- AlF2(a) → AlF(a) + F(a) on NiAl(110)-Al/Ni: harmonic transition-state theory on r2SCAN+rVV10//rev-vdW-DF2 (remark: the same calculation in rev-vdW-DF2 missed its lab check on barriers) log10 of the forward rate constant in s⁻¹ at 200 °C 3.1, log10 of the forward rate constant in s⁻¹ at 300 °C 4.9, log10 of the forward rate constant in s⁻¹ at 400 °C 6.1, log10 of the reverse reaction rate per site in s⁻¹ at unit coverages and 300 °C 12.1
- SiC [P63mc], Sb on Si's site at the single Shockley stacking fault (3,1) on (0001), 4H polytype, Zhdanov numbers counted towards the Si face, charge +1, relative to its hexagonal site in the bulk on the polar fault's lower-energy side: r2SCAN (VASP) (remark: not checked against measurements; uncertain by about 0.005 eV from the potential step across the fault) site energy E_site in cubic (ABC) stacking at a distance of 0.9 Å from the central plane of the fault in the anion-face direction 0.059 eV, segregation energy in a hexagonally stacked layer 1.6 Å from the fault centre towards the cation face 0.076 eV, site energy E_site in cubic (ABC) stacking at a distance of 3.5 Å from the central plane of the fault in the anion-face direction 0.024 eV, segregation energy in a hexagonally stacked layer 4.1 Å from the fault centre towards the cation face 0.038 eV, site energy E_site in cubic (ABC) stacking at a distance of 13.5 Å from the central plane of the fault in the anion-face direction 0.026 eV
- (110)-oriented silicon in which every top surface atom carries one H atom, etch step (*Si)(*SiH)2SiF + HF(g) + H2O(g) → (*SiH)2SiF2 + *SiH + H2O(g) (HF breaking the Si-Si back bond, with H2O as the proton's relay), cell area 1.25 nm²: r2SCAN+rVV10 (remark: not checked against measurements) pre-reaction coadsorption energy of the two molecules (negative values indicate binding) -0.84 eV, relative energy of the separated products (separated reactants = 0) -1.01 eV, reaction energy from separated reactants to adsorbed products -1.24 eV, desorption energy of the gas-phase product 0.23 eV
- a-HfO2 with an OH site density of 6.7 sites/nm², reaction HexSH → C6H13S* + H* (by S-H scission; HexSH = hexanethiol), surface cell area 1.19 nm², p = 10 Pa: transition-state theory on ωB97M-V//r2SCAN+rVV10 (remark: r2SCAN+rVV10 missed its lab check on sticking probabilities; one patch of a glass that a learned potential made; other bonds change too; the product can fall back, so it assumes a further step that takes 1 s; with estimated vibrations) log10 of the net rate per site in s⁻¹ at 150 °C, ignoring competing reactions -5.1, log10 of the net rate per site in s⁻¹ at 250 °C, ignoring competing reactions -6.2, log10 of the net rate per site in s⁻¹ at 350 °C, ignoring competing reactions -7.5, log10 of the net rate per site in s⁻¹ at 450 °C, ignoring competing reactions -8.5
- lone Co atom on free-standing graphene with a single C vacancy, strained by +4% biaxially: HSE06+rVV10 on r2SCAN+rVV10 geometries (remark: the same calculation in r2SCAN+rVV10 missed its lab check) E_ads at the most favorable site, referenced to the isolated atom, positive for binding 6.88 eV, penetration transition-state energy vs. free atom -5.13 eV, energy at the most stable site relative to an adatom on the pristine sheet -6.42 eV, energy change from an adatom on the pristine sheet to the transition state for crossing the sheet -4.67 eV
- β-Ga2O3 [C2/m], Ga-site vacancy (V(Ga)), charge -1, spin 1, on the Ga site with 4 O at a mean 1.84 Å, about C2h symmetry, nucleus: Ga with 4 O at 1.82 to 1.88 Å, 3.24 Å from the atom with the most spin, mean of 4 alike: r2SCAN on HSE06 geometries ⁶⁹Ga quadrupole coupling constant 15.2 MHz, local spin population from Voronoi analysis -0.001 electrons
- SiO2(101) (α-cristobalite, single SiOH: 4.9 nm⁻²), Hf atom (in C7H12HfNO2; bonded to 2 O, N and 5 C, and to O of the surface) of the adsorbed product of the step O-Hf(C5H5)(NMe2)2* + H2O2 → O-Hf(C5H5)(NMe2)(OOH)* + HNMe2 (earlier: HfCp(NMe2)3 binds at O-H and loses NMe2 as HNMe2), surface coverage 0.61 nm⁻²: HSE06 ΔSCF on r2SCAN+rVV10 geometries (remark: not checked against measurements; the product may have lower forms; less sure for a transition metal in a compound) hafnium 4f7/2 binding energy minus that of hafnium bonded to 3 nitrogen and 5 carbon atoms in gaseous HfCp(NMe2)3 1.00 eV
- Pt [Fm-3m], cleavage fracture on a (111) plane decorated with Cu_Pt substitutional defects, 3.72 Cu atoms/nm² (1 per 4 primitive surface cells), charge-neutral supercell, cleaved between atomic layers 2.27 Å apart: r²SCAN (remark: not checked against measurements; a lower, probably false magnetic state was set aside) relaxed W_sep (total for the two surfaces) 3.66 J m-2